First-principles data

Within PBEsol (partly with r2SCAN force constants) + T-matrix and Boltzmann transport, P on the O site in beta-Ga2O3 in #12 (threefold (two tetrahedral Ga neighbors) O site, charge +1, P relaxed off the site, no free-carrier scattering, averaged over directions) (remark: the same calculation in r2SCAN missed its lab check on dopants that give free carriers; the defect's scattering is probably a little low) is found to have a n_defect for a 10% reduction in κ_L at 300 K of 3.8e+19 cm^-3 and a n_defect for a 50% reduction in κ_L at 300 K of 7.6e+20 cm^-3.